{"formula": "FeNi2Au", "sg": "I4/mmm", "xc": "r2SCAN meta-GGA", "DOS at EF with SOC [per eV per atom]": 0.53}
{"formula": "TiMn₂Ir₃", "sg": "No. 65", "xc": "r2SCAN meta-GGA", "ħω_p [eV]": 2.59, "rms electron group velocity at EF [×10⁵ m/s]": 3.25, "product of resistivity and mean free path [×10⁻¹⁶ Ω m²]": 27.2, "lowest Drude plasma frequency [eV]": 2.46, "ħω_p (max) [eV]": 2.83, "resistivity × MFP along the best axis [×10⁻¹⁶ Ω m²]": 23.8}
{"formula": "C₁₄H₁₂IN₃O₆", "sg": "No. 2", "xc": "r²SCAN+rVV10", "number of electrons in occupied 2p states per N atom": 2.6, "N 2p-band center vs. VBM (occupied states) [eV]": -7.63, "number of electrons in occupied 5p states per I atom": 4.9, "I 5p-band center vs. VBM (occupied states) [eV]": -2.25}
{"formula": "C15H18O3S", "sg": "P21", "xc": "HSE06 hybrid DFT", "calculated E_gap [eV]": 4.81}
{"formula": "Cs₂NaMnI₆", "sg": "No. 164", "xc": "r²SCAN+U+rVV10", "enthalpy of formation [eV/atom]": -1.24}
{"formula": "LaIr₂SnP", "sg": "No. 129", "xc": "r2SCAN meta-GGA", "absorptive part of the interband relative permittivity at 3 eV": 13, "absorptive part of the interband relative permittivity at 5 eV": 9.2}
{"formula": "Na₂Tl₃Br₅", "sg": "No. 12", "xc": "r²SCAN+rVV10", "NN Na–Br separation [Å]": 2.94, "NN Tl–Br separation [Å]": 3.22}
{"formula": "Ba2CuSi2O7", "sg": "P-421m", "xc": "r2SCAN meta-GGA", "compression modulus [GPa]": 93}